DFT results

Formula; System; Theory; Remark; Result
transition-state structure for vapor-phase formation of MoHF5 and SiF(NH2)3 from MoF6 and SiH(NH2)3; "singlet path; second reactant: a molecular model of a hydride on nitride; surface modeled: silicon nitride"; ωB97X-D3(BJ); -; "imaginary-mode wavenumber (magnitude) 126 cm-1; length of the extra molybdenum-silicon bond connecting the two reaction partners 3.11 Å; MBO of the extra Mo–Si bond between the two reactants 0.23; overall charge on the first reactant's atoms by Hirshfeld (stockholder) partitioning -0.22 e"
saddle point of the gas-phase CH3CH2OH + c-(OSiH2OSiH2OSiH2) → CH3CH2OSiH2OSiH2OSiH2OH reaction; "singlet path; second reactant: a molecular model of a siloxane ring of three Si; surface modeled: silica"; ωB97X-D3(BJ); -; "imaginary-mode wavenumber (magnitude) 825 cm-1; overall charge on the first reactant's atoms by Hirshfeld (stockholder) partitioning 0.22 e"
gas-phase protonolysis TS for RhCl3 + N2H4 → Rh(NH2NH)Cl2 + HCl; singlet PES; ωB97X-D3(BJ); -; "imaginary-mode wavenumber (magnitude) 853 cm-1; overall charge on the first reactant's atoms by Hirshfeld (stockholder) partitioning -0.38 e"
the transition state of the gas-phase silylation WF6 + SiH4 → W(SiH3)F5 + HF; singlet path; ωB97X-D3(BJ); -; "imaginary-mode wavenumber (magnitude) 921 cm-1; length of the extra tungsten-hydrogen bond connecting the two reaction partners 2.01 Å; MBO of the extra W–H bond between the two reactants 0.18; overall charge on the first reactant's atoms by Hirshfeld (stockholder) partitioning -0.14 e"
transition state of the gas-phase oxidative addition Rh(C2H4)2(acac) + H2 → RhH2(C2H4)2(acac); "singlet path; acac: acetylacetonate"; ωB97X-D3(BJ); -; "imaginary-mode wavenumber (magnitude) 704 cm-1; overall charge on the first reactant's atoms by Hirshfeld (stockholder) partitioning 0.04 e"
the transition state of the gas-phase oxidative addition CuCl + CH3OH → CuH(CH3O)Cl; triplet path; ωB97X-D3(BJ); -; "imaginary-mode wavenumber (magnitude) 1420 cm-1; overall charge on the first reactant's atoms by Hirshfeld (stockholder) partitioning 0.12 e; Nα − Nβ on the first reactant fragment 1.18"
transition state of the gas-phase abstraction Ni(tmeda)Cl2 + OH → Ni(CH3N(CH3)CH2CHN(CH3)CH3)Cl2 + H2O; "doublet path; tmeda: tetramethylethylenediamine"; ωB97X-D3(BJ); spin-contaminated; "imaginary-mode wavenumber (magnitude) 1333 cm-1; length of the extra nickel-oxygen bond connecting the two reaction partners 1.99 Å; MBO of the extra Ni–O bond between the two reactants 0.50; overall charge on the first reactant's atoms by Hirshfeld (stockholder) partitioning 0.11 e; Nα − Nβ on the first reactant fragment 1.19"
the transition state of the gas-phase reaction MoOF4 + HOSiH2OSiH2OH → Mo(OSiH2OSiH2OH)(OH)F4; "singlet path; second reactant: a molecular model of a pair of neighbouring silanols; surface modeled: silica"; ωB97X-V; -; "imaginary-mode wavenumber (magnitude) 1334 cm-1; overall charge on the first reactant's atoms by Hirshfeld (stockholder) partitioning 0.05 e"